Simulation summary

Zr(CH3C(CH2)CH3)Cl3 adsorbed on Al-terminated D023-ZrAl3(110) by rev-vdW-DF2 → maximum C–C bond distance in the adsorbate 1.56 Å, longest zirconium-chlorine bond length in the adsorbate 2.56 Å
Ir(hfacac)(CO)<sub>2</sub> adsorbed on Ir(100), hfac: hexafluoroacetylacetonate by rev-vdW-DF2 → maximum C–C bond distance in the adsorbate 1.56 Å, longest carbon-fluorine bond length in the adsorbate 1.36 Å